Computed values

formula & space group & case & method & result \\
\hline
tetragonal molybdenum monoboride & - & (100) facet, slab: large & r2SCAN & ΔE_F* (r2SCAN) -1.734 eV \\
Mg6AgGa5 & Cmmm & - & r2SCAN & mass density 4.55 g/cm3; E$_{compound}$ − E$_{competing}$ phases 46 meV/atom; cohesive energy 2.41 eV per atom; electronic density of states at the Fermi level N(E$_F$) 0.29 per eV per atom \\
trigonal Ta2 Te1 & P$\bar{3}$m1, trigonal & spin-unpolarized & r2SCAN+rVV10 & mass density 12.25 g/cm3; cohesive energy 6.27 eV per atom; electronic density of states at the Fermi level N(E$_F$) 0.805 per eV per atom \\
Ba2MgTe3 & Pnma & - & HSE06 & calculated lowest direct bandgap 2.24 eV \\